{"formula": "Nb2Cu", "sg": "I4/mcm", "case": "(101) slab, 7.6 Å slab", "xc": "PBEsol", "specific surface energy [J m-2]": 2.5}
{"formula": "Au2SnBi", "sg": "P-6m2", "case": "(11-20) slab, 4.5 Å slab", "xc": "r²SCAN", "specific surface energy [J m-2]": 0.5}
{"formula": "Ti4RuAg", "sg": "P4/mmm", "case": "(110) slab, 6.4 Å slab", "xc": "HSEsol", "remark": "doubtful: it includes the strain energy of another functional's geometry", "specific surface energy [J m-2]": 2.4}
{"formula": "In2F3", "sg": "C2/m", "case": "(110) slab, 8.2 Å slab", "xc": "HSE06", "specific surface energy [J m-2]": 0.1}
{"formula": "Ca2AlNbO6", "sg": "P21/c", "case": "(010) surface, 10.8 Å film", "xc": "vdW-DF3-opt2", "remark": "doubtful: it includes the strain energy of another functional's geometry", "specific surface energy [J m-2]": 1.6}
{"formula": "CaMnOS", "sg": "Cmc21", "case": "(100) slab, 7.5 Å slab", "xc": "HSE06", "remark": "not the ground state; doubtful: the cells may differ in a second way, such as a distortion that only some of them made, so their differences needn't come from the stated change", "specific surface energy [J m-2]": 0.6}
{"formula": "HfNiGe2", "sg": "P4/nmm", "case": "(100) slab, 5.7 Å slab", "xc": "HSE06", "remark": "doubtful: it includes the strain energy of another functional's geometry", "specific surface energy [J m-2]": 1.8}
{"formula": "Ti2Nb2CN3", "sg": "P4/mmm", "case": "(110) slab, 10.8 Å slab", "xc": "PBEsol", "specific surface energy [J m-2]": 1.5}
{"formula": "GaS", "sg": "Pnnm", "case": "(001) slab, 10.9 Å slab", "xc": "PBEsol", "specific surface energy [J m-2]": 0.6}
{"formula": "Sb2Se3", "sg": "P21/m", "case": "(010) slab, 6.0 Å slab", "xc": "HSE06", "specific surface energy [J m-2]": 0.3}
{"formula": "Al3B2As5", "sg": "Imm2", "case": "(100) surface, 7.4 Å film", "xc": "r²SCAN", "specific surface energy [J m-2]": 0.8}
{"formula": "Ba2Y2Bi2S", "sg": "I4/mmm", "case": "(100) slab, 12.9 Å slab", "xc": "HSE12s", "remark": "doubtful: it includes the strain energy of another functional's geometry", "specific surface energy [J m-2]": 0.6}
{"formula": "ZnIn2GeN4", "sg": "I-42m", "case": "(100) slab, 7.1 Å slab", "xc": "HSE06", "remark": "doubtful: it includes the strain energy of another functional's geometry", "specific surface energy [J m-2]": 2.6}
{"formula": "Ni3Sb2As2", "sg": "P21/c", "case": "(010) surface, 9.5 Å film", "xc": "r2SCAN+rVV10", "specific surface energy [J m-2]": 1.0}
{"formula": "La2AuAl6Ge4", "sg": "R-3m", "case": "(10-11) surface, 3.7 Å film", "xc": "r2SCAN+SOC", "remark": "doubtful: it includes the strain energy of another functional's geometry", "specific surface energy [J m-2]": 1.0}
{"formula": "TaMn2Si", "sg": "Fm-3m", "case": "(110) slab, 8.2 Å slab", "xc": "optB86b-vdW", "remark": "doubtful: it includes the strain energy of another functional's geometry", "specific surface energy [J m-2]": 2.7}
{"formula": "MgCd2S2Te", "sg": "P3m1", "case": "(11-20) slab, 4.2 Å slab", "xc": "PET-MAD-S 1.6 (machine-learned potential)", "specific surface energy [J m-2]": 0.3}
{"formula": "CaPtAl", "sg": "Pnma", "case": "(100) slab, 3.5 Å slab", "xc": "r²SCAN", "specific surface energy [J m-2]": 1.2}
{"formula": "HfAgZn", "sg": "P-6m2", "case": "(11-20) slab, 6.8 Å slab", "xc": "r²SCAN", "specific surface energy [J m-2]": 1.7}
{"formula": "La6IrSn2", "sg": "P-62m", "case": "(10-10) slab, 7.3 Å slab", "xc": "PET-OMat-S (machine-learned potential)", "specific surface energy [J m-2]": 0.7}
{"formula": "TaCo5", "sg": "Cmmm", "case": "(100) slab, 7.1 Å slab", "xc": "PBEsol", "specific surface energy [J m-2]": 3.1}
{"formula": "In4NP3", "sg": "P3m1", "case": "(11-20) slab, 10.0 Å slab", "xc": "r²SCAN", "specific surface energy [J m-2]": 0.5}
{"formula": "CdTe", "sg": "Pbca", "case": "(010) slab, 4.6 Å slab", "xc": "WC", "remark": "doubtful: it includes the strain energy of another functional's geometry", "specific surface energy [J m-2]": 0.2}
{"formula": "Ca2PdAl3", "sg": "P63/mmc", "case": "(10-10) slab, 4.8 Å slab", "xc": "PBEsol", "specific surface energy [J m-2]": 1.0}